First-principles data

amorphous InGaZnO4 of low density (5.24 g/cm³), O vacancy (charge +1; the missing O was bonded to 1 Ga and 3 Zn; nearest metals Ga at 1.8 Å, Zn at 2.5 Å, Zn at 2.5 Å, Zn at 2.7 Å and Zn at 3.7 Å) | LAK on r2SCAN geometries (remark: not checked against measurements; a learned potential made the glass; this form is never the stable one in HSE06) | overall ESR hyperfine broadening from In, Ga and H nuclei (standard deviation σ) 106.4 mT | root-mean-square width of the entire electron spin resonance spectrum arising from indium, gallium and hydrogen hyperfine interactions (neglecting the nucleus that broadens it most) 8.7 mT | spin PR (fraction of the ~170-atom supercell) 0.028